## (101) surface of α-cristobalite SiO$_{2}$ with 4.9 Q³ silanols per nm², reaction O-BCl2* + H2O2 → O-BCl(OOH)* + HCl (co-reactant's ligand exchange; following O-H* + BCl3 → O-BCl2* + HCl; the grafted B is bonded to one O of the surface), simulation cell of area 1.63 nm²
r2SCAN+rVV10 results
slab HOMO energy vs. vacuum before reaction: -8.25 eV
lowest unoccupied eigenvalue of the slab prior to the step (E$_{vac}$ = 0): -1.65 eV
Δμ$_{⊥}$ per cell (TS minus unreacted surface, positive toward vacuum): -0.45 e Å